DFT results

| Compound | System | Method | Remark | Result |
|---|---|---|---|---|
| N2H4 adsorbed on Mo(321) precovered with 2.7 CH2CHCH2 per nm² | 1.11 nm² cell | r2SCAN+rVV10//rev-vdW-DF2 | the same calculation in rev-vdW-DF2 missed its lab check on clean surfaces; the layer rearranges into a higher form than its reference, and a lower one may exist | adsorption energy (negative if bound) -1.44 eV; change in adsorption energy from the clean surface (positive if weaker) 0.61 eV |
| Al(CH3)3 adsorbed on (110)-oriented, Al/Ir-terminated IrAl after prior adsorption of 2.9 PF3 per nm² | slab area 1.02 × 10⁻¹⁴ cm² per cell | rev-vdW-DF2 | this method missed its lab check on clean surfaces; a bond is so stretched that an adsorbate may be little more than its pieces; an adsorbed state may be short-lived | adsorption energy (negative if bound) -1.41 eV; change in adsorption energy from the clean surface (positive if weaker) 0.40 eV |
| Al(N(CH3)2)3 adsorbed on Al/Ru-terminated RuAl(110) | - | RPBE//rev-vdW-DF2 | the same calculation in rev-vdW-DF2 missed its lab check | adsorption energy (negative if bound) -0.65 eV; formation energy (against Al(s), CH4(g), NH3(g) and H2(g)) 5.81 eV |
| NbCl5 adsorbed on Si-terminated NbSi2(10-12) precovered with 16.9 Nb per nm² | 1.53 nm² cell | r2SCAN+rVV10//rev-vdW-DF2 | the same calculation in rev-vdW-DF2 missed its lab check on clean surfaces; the surface itself rearranges; the layer rearranges into a lower form than its reference; an adsorbed state may be short-lived; it may split as it lands; the layer is metastable | adsorption energy (negative if bound) -7.20 eV |
| AlCl3 adsorbed on Al/Sc-terminated Al3Sc(111) precovered with 10.3 Sc per nm² | 1.16 nm² cell | optB88-vdW//rev-vdW-DF2 | the same calculation in rev-vdW-DF2 missed its lab check on clean surfaces; the program warned about an electronic state; an adsorbed state may be short-lived; it may split as it lands | adsorption energy (negative if bound) -4.24 eV; change in adsorption energy from the clean surface (positive if weaker) -2.40 eV |